First-principles data

We ran r²SCAN+rVV10 on one platinum atom on free-standing graphene with a single carbon vacancy whose 3 rim atoms are replaced by nitrogen (at the energy maximum along the penetration reaction coordinate) (remark: the spin state depends on the k-mesh) and found that its Hirshfeld moment of Pt is 0.08 μB and its net spin moment is 0 μB.